Computed values

HfSi2 (Cmcm), interstitial Si by r2SCAN (remark: not checked against measurements) -> migration volume (along b) 3.2 Å³, Vineyard attempt frequency (along b) 18 THz, magnitude of the saddle's imaginary frequency (along b) 3.7 THz
EtSH adsorbed on a free monolayer of WSe2, coverage 0.66 per nm², intact by RPBE-D3//r2SCAN+rVV10 (remark: not checked against measurements) -> adsorption energy (negative if bound) -0.40 eV
CH3C(O)CH2O* → CH3C(CH2)O* + O* on Cu(111) by r2SCAN+rVV10//rev-vdW-DF2 (remark: not checked against measurements) -> reaction energy (each species adsorbed separately) 0.01 eV
180° domain wall of (010) orientation in HfO2 in its polar orthorhombic Pca2_1 structure, with the tetragonal pattern reversed and the polar layers shifted by half a cell, strained across the polar axis by +1.5% along a and 0% along b by r2SCAN+rVV10 (remark: not checked against measurements) -> wall energy 453.9 mJ/m², barrier for the whole wall to move one step (with oxygen staying in its cation tetrahedron) 251.5 mJ/m², change in polarization across the wall (with oxygen staying in its cation tetrahedron) 102.2 μC/cm², expansion across the wall 6 pm
gas-phase dissociative ionization e⁻ + NiCl2(thf) → NiCl2⁺ + THF + 2 e⁻, thf: tetrahydrofuran by ωB97M-V//ωB97X-D3(BJ) (remark: not checked against measurements; a ground state's spin is unsure; spin-contaminated) -> thermochemical threshold energy at 0 K 12.44 eV
Zr2CuGe4 (Cmcm), at the r2SCAN equilibrium geometry, lattice constants ordered c < a < b by LAK + Boltzmann transport with a constant mean free path (remark: the same calculation in r2SCAN missed its lab check; so anisotropic that a polycrystal's value can lie far from the mean) -> apparent carrier density from the size of the mean Hall coefficient at 295 K 0.701 ×10²² cm⁻³, Hall mobility at 295 K per nm of mean free path 3.83 cm²/(V s)
the gas-phase dissociative ionization e⁻ + MoF4(NH2) → MoF3(NH2)⁺ + F + 2 e⁻ by CCSD(T)//ωB97X-D3(BJ) (remark: not checked against measurements; some of this molecule's thresholds have a large triples correction) -> thermochemical threshold energy at 0 K 12.79 eV
neutral B atom interacting with a neutral Tc atom in vacuum, lowest-energy state found, classical scattering from the repulsive branch, as a function of c.m. collision energy by scalar-relativistic MP2 (remark: not checked against measurements) -> momentum-transfer cross section (at 100 eV) 2.31 Å², momentum-transfer cross section (at 300 eV) 1.33 Å², momentum-transfer cross section (at 1000 eV) 0.610 Å², momentum-transfer cross section (at 3000 eV) 0.263 Å²
LiB (P6_3/mmc), after r2SCAN structural relaxation by PBEsol (remark: the lattice has imaginary phonons at 295 K in one or more functionals) -> product ρλ of resistivity and mean free path (constant mean free path, along a) 56.8 ×10⁻¹⁶ Ω m², product ρλ of resistivity and mean free path (constant mean free path, along c) 7.56 ×10⁻¹⁶ Ω m², product ρλ of resistivity and mean free path (constant mean free path, from the conductivity's mean over directions) 17.9 ×10⁻¹⁶ Ω m²
monoclinic HfO2, space group P21/c, with La on 12.5% and Nb on 12.5% of cation sites, 0 GPa, Hf24La4Nb4O64 quasirandom supercell, single configuration by HSE06 (remark: not checked against measurements) -> mean optical permittivity 4.40
an isolated pair of neutral Rh and Hf atoms, lowest electronic state found, head-on collision, by centre-of-mass energy by scalar-relativistic CCSD(T) (remark: not checked against measurements) -> distance of closest approach (at 300 eV) 0.935 Å, distance of closest approach (at 1000 eV) 0.712 Å
a-SiO2 with 4.1 F/nm², reaction F* + aniline → NHPh* + HF, 1.45 nm² supercell, gas pressure 10 Pa by transition-state theory on ωB97M-V//r2SCAN+rVV10 (remark: not checked against measurements; one patch of a glass that a learned potential made; the slab has a lower form) -> Arrhenius activation energy of desorption of the gaseous product (250 °C) 0.23 eV, log10 of the rate constant of desorption of the gaseous product in s⁻¹ (250 °C) 12.8
further H atom added to Ir(211) with an existing H coverage of 5.5 atoms nm⁻², periodic surface cell of 1.82 square nanometres by rev-vdW-DF2 -> net Bader charge on the adsorbate -0.08 e, work function change on adsorption -0.02 eV, highest harmonic wavenumber of the adsorbate 1428 cm-1
interstitial H in non-crystalline Ga-Zn oxide of metal ratio Ga:Zn = 1:5, +1 charge, hydroxyl H on an O linked to Zn at 2.01, 2.05, 2.09 Å, next O at 1.49 Å from H by r2SCAN (remark: a learned potential made the glass; this method's wavenumbers just missed their lab check) -> harmonic O-H stretch wavenumber 2342 cm-1, O-H bond length 1.038 Å, Bader charge of H 0.63 e
HfOsSi (P-62m), r2SCAN structure by r2SCAN + SOC + Boltzmann transport with a constant mean free path (remark: the same calculation in r2SCAN missed its lab check; a component's sign depends on the scattering that is assumed; so anisotropic that a polycrystal's value can lie far from the mean) -> ordinary weak-field Hall coefficient at 295 K (negative if electron-like) (field along a) -2.48 ×10⁻¹⁰ m³/C, ordinary weak-field Hall coefficient at 295 K (negative if electron-like) (field along c) -8.61 ×10⁻¹⁰ m³/C, ordinary weak-field Hall coefficient at 295 K (negative if electron-like) (averaged over directions) -4.53 ×10⁻¹⁰ m³/C
gas-phase reaction MgCp(SMe) → MgCp + SMe by ωB97M(2)//PBE0-D3(BJ) (remark: not checked against measurements) -> bond dissociation enthalpy at 298 K 306.9 kJ/mol
atomic N adsorbed on hydroxylated monoclinic ZrO2(-111), with 4.5 bridging OH per nm², coverage 0.75 per nm² by RPBE-D3//r2SCAN+rVV10 (remark: not checked against measurements) -> adsorption energy (negative if bound) -1.53 eV, adsorption energy (against half a free N2 molecule) 3.52 eV
am-InGaZnO4, O atom (bonded to 1 In and 2 Ga; 3.06 Å from the defect) at an O vacancy (charge +2; the missing O was bonded to 3 In and 1 Zn; nearest metals In at 2.1 Å, Zn at 2.2 Å, In at 2.4 Å, In at 2.9 Å and Ga at 3.0 Å) by r2SCAN (remark: not checked against measurements; a learned potential made the glass; without the cell's charged background, about 0.2 eV higher per unit of positive charge; with the core hole its sign may differ) -> initial-state O 1s binding-energy shift (relative to its element's mean in the defect-free film) -0.12 eV, initial-state O 1s binding-energy shift (relative to the same atom without the defect) -0.24 eV
the gas-phase reaction Sc(MeCp)3 → Sc(MeCp)2 + MeCp by r2SCAN+rVV10//PBE0-D3(BJ) (remark: not checked against measurements) -> reaction enthalpy at 298 K 284.9 kJ/mol
gaseous ZrHCl2⁻, anion of: dichlorohydridozirconium by ωB97M-V//ωB97X-D3(BJ) (remark: a ground state's spin is unsure) -> ground-state spin multiplicity 3
a Si dangling bond (backed by two O and one Si) near the interface of SiO2 on Si(110), 1.4 Å into the amorphous SiO2 from interface 1, total charge 0, reaction: Si-H + H2O → Si-OH + H2 by r2SCAN + transition-state theory with a kT/h prefactor (remark: one path at one site in one model; the products have a lower arrangement; not checked against measurements) -> log10 of the zero-point-corrected reverse rate per second (at 125 °C) -9.1, log10 of the zero-point-corrected reverse rate per second (at 400 °C) 0.1
Ni-substituted polar orthorhombic ZrO2 with Ni on 9.38% of cation sites and 4.69% of the O sites vacant to compensate it, stress-free, single Zr29Ni3O61 special quasirandom structure, collective polarization reversal through the nonpolar tetragonal intermediate by r2SCAN+rVV10 -> volume per cation site (at the transition state) 33.50 Å³, theoretical band gap (at the transition state) 2.19 eV
wurtzite Al0.75Sc0.25N with La on 16.7% of the cation sites, (0001) film at +1% biaxial strain, one quasi-random Al28Sc12La8N48 cell, lowest unconstrained path found for polarization reversal in 48 formula units by r2SCAN (remark: not checked against measurements) -> switching barrier 23.0 meV per formula unit
Al2O3 on (001) silicon, Al atom (bonded to 5 O at 1.76 to 1.97 Å; 1.9 Å from the defect's centre; 2.1 Å into the amorphous Al2O3 from the interface) at an O vacancy (charge 0; 0.2 Å into the amorphous Al2O3 from the interface) in a stack by r2SCAN ΔSCF on HSE06 geometries (remark: atoms' shifts narrowly missed their lab check; one small model of the interface; includes a wider rearrangement of the stack; the frozen core made Al's shifts 12% off in test molecules) -> core-level Al 2p binding-energy shift (relative to the mean line inside the amorphous Al2O3 without the defect) -0.27 eV
Si-N cleavage reaction in the SiN_x wet etch by aqueous HF (model cluster Si(NH2)F2-N(SiH3)2), 1 M etchant, 3 more waters treated explicitly, associative channel by LC-ωPBE-D3(BJ)/SMD//B3LYP-D4 (remark: this method missed its lab check) -> Gibbs energy of the reactant complex relative to the separated reactants (25 °C) 28.1 kJ/mol, Gibbs energy of the first transition state relative to the separated reactants (Si-F forms and 4 H transfers, 25 °C) 40.9 kJ/mol, Gibbs energy of the first intermediate relative to the separated reactants (adduct, 25 °C) -33.7 kJ/mol, Gibbs energy of the second transition state relative to the separated reactants (Si-O forms, 25 °C) -20.9 kJ/mol, Gibbs energy of the second intermediate relative to the separated reactants (adduct, 25 °C) -42.8 kJ/mol, Gibbs energy of the third transition state relative to the separated reactants (3 H transfers, 25 °C) -12.1 kJ/mol
surface reaction H2(ad) → 2 H(ad) on Mo(110) with coadsorbed N(CH3)2 (2.7 nm⁻²), periodic surface cell of 1.12 square nanometres by rev-vdW-DF2 (remark: this method missed its lab check on clean surfaces' barriers; the top lies below the separated reactants or products) -> reverse activation barrier from the separately adsorbed products 1.10 eV, energy of the transition state relative to the gas-phase reactant -0.41 eV, energy of the transition state less that on the clean surface, both relative to the gas -0.08 eV
Sc-substituted polar orthorhombic Hf0.5Zr0.5O2 with Sc on 6.25% of cation sites and 1.56% of the O sites vacant to compensate it, (001) film with ε_xx = ε_yy = 0% in the film plane, one Hf15Zr15Sc2O63 SQS supercell, homogeneous reversal via space group Pbcm, O atoms traversing the cation planes by r2SCAN (remark: not checked against measurements) -> switching barrier 162.4 meV per formula unit, energy of the reversed state relative to the start, with the dopants left in place 2.5 meV per formula unit, spontaneous polarization (half the charge switched along c) 67.9 μC/cm²
TiC (Fm-3m), Zn interstitial (Zn_i) by optB86b-vdW on r2SCAN geometries (remark: not checked against measurements; it pushes an atom of C off its site) -> solution energy (against bulk Zn) 5.82 eV
adsorption of SiCl4 on fluorinated wurtzite ZnO(0001) carrying 5.6 bridging F per square nanometre, coverage 0.92 per nm², reacted: split into SiCl3 (on F) and Cl (on Zn), 1 Si-Cl bond opened by ωB97M-V//r2SCAN+rVV10 (remark: not checked against measurements; the slab has an unscreened polarization field; other products may be lower) -> reactive adsorption energy from the gas (negative if exothermic) -2.30 eV
α-Al2O3, Al interstitial (Al_i), charge -2, spin 1/2, about C3 symmetry, nucleus: Al with 3 O at 1.81 Å and 1 Al at 2.25 Å, 4.67 Å from the atom with the most spin by PBEsol on HSE06 geometries (remark: the state is in doubt; the isotropic part lacks core polarization) -> isotropic ²⁷Al hyperfine coupling a 29.3 MHz, axial ²⁷Al hyperfine coupling b (A∥ = a + 2b) 1.62 MHz
rutile SnO2, Sb on the Sn site (SbSn), in the q = +1 charge state by HSE06 -> on-site force constant of Sb (softest direction) 30.3 eV/Å², on-site force constant of Sb (intermediate direction) 34.1 eV/Å², on-site force constant of Sb (stiffest direction) 45.0 eV/Å²
a-In-Ga-O (cation ratio In:Ga = 1:2), O atom (neighbours Ga at 1.83 Å (which has 5 O), Ga at 1.90 Å (5 O), In at 2.11 Å (4 O); 3.2 Å from the defect) at an O vacancy (charge +1; the missing O was bonded to 1 In and 3 Ga; nearest metals Ga at 2.1 Å, In at 2.1 Å, Ga at 2.2 Å, Ga at 2.4 Å and Ga at 3.2 Å) by r2SCAN (remark: not checked against measurements; a learned potential made the glass; it may ionize in a larger cell; this form is never the stable one in HSE06) -> isotropic ¹⁷O hyperfine coupling -83.0 MHz, principal ¹⁷O hyperfine value (smallest in size) -72.0 MHz, principal ¹⁷O hyperfine value (middle in size) -72.0 MHz, principal ¹⁷O hyperfine value (largest in size) -105 MHz